Mo4FeB3 (#140), (101) face by r²SCAN -> surface energy 3.4 J/m²
Hf2TiN2 (C2/m), (201) surface by r²SCAN -> surface energy 2.0 J/m²
zinc-blende GaAs (F-43m), (311) surface by r2SCAN+rVV10 -> surface energy 1.0 J/m² [lab value: GaAs (F-43m): surface energy 0.76 J/m² ((110) face, fracture surface energy)]
Nb5Al2C3 (R-3m), (01-18) surface by r²SCAN -> surface energy 2.4 J/m²
NaBiF4 (#123), (101) face by r²SCAN -> surface energy 0.3 J/m²
Y2Ga7 (#12), (001) face by r²SCAN -> surface energy 0.8 J/m²